First-principles data

Calculations on Cr3Cu (Cmmm) with r2SCAN yield a shear sound speed (polycrystalline) of 3.433 km/s and a ΘD (elastic) of 509.3 K. Calculations on Ta6CoC3S6 (C2/m) with LDA yield a calculated band gap of 0.0 eV. Calculations on L12 TiAl3 (Pm-3m) with revTPSS yield an electronic density of states near the Fermi level (within about 0.2 eV) of 0.580 states/eV per atom and a mean carrier speed at the Fermi energy of 5.222 10⁵ m/s. Calculations on Cd3Be2SSe4 (R3m) with MACE-MPA-0 (machine-learned potential) (remark: without LO-TO splitting) yield a highest optical phonon frequency at Γ of 530 cm^-1. Calculations on SrB2PbO6 (R-3) with BLYP yield an average volume per atom of 14 Å³/atom. With r2SCAN, we obtain for NbRu4Al3 (Cmmm) (+1.6% biaxial strain in the (100) plane) a calculated band gap of 0.0 eV. With r2SCAN, we obtain for Sr2SnIrO6 (C2/m) an average volume per atom of 13 Å³/atom. Calculations on NaSbV4O12 (P-1) (+3% (001) biaxial strain, out-of-plane dimension fixed) with r2SCAN yield a calculated band gap of 1.7 eV.